Simulation summary

At the r²SCAN level, ZrIrPdZn (I-4m2) shows a Fermi-level density of states g(EF) in the presence of SOC of 0.30 per eV per atom.
According to r²SCAN, Hf₃Ti₂As₃ (P6₃/mcm) has a Fermi-level density of states g(EF) in the presence of SOC of 0.80 per eV per atom.
According to r²SCAN, HfS (I4₁md) has a Fermi-level density of states g(EF) in the presence of SOC of 0.004 per eV per atom and a cohesive energy including spin-orbit coupling of 6.14 eV/atom.
According to r²SCAN, Ti₂PtAuAl₂ (P6̄m2) has a Fermi-level density of states g(EF) in the presence of SOC of 0.43 per eV per atom.
At the r²SCAN level, NbAuZnAl (Pmmm) shows a Fermi-level density of states g(EF) in the presence of SOC of 0.47 per eV per atom.
According to r²SCAN, SrMg5Ir2 (Immm) has a Fermi-level density of states g(EF) in the presence of SOC of 0.38 per eV per atom.
At the r²SCAN level, TaVMn2 (Pmma) shows a Fermi-level density of states g(EF) in the presence of SOC of 0.52 per eV per atom and a cohesive energy including spin-orbit coupling of 4.75 eV/atom.
According to r²SCAN, Cr3Ir (Pm-3n) has a Fermi-level density of states g(EF) in the presence of SOC of 0.92 per eV per atom and a cohesive energy including spin-orbit coupling of 4.26 eV/atom.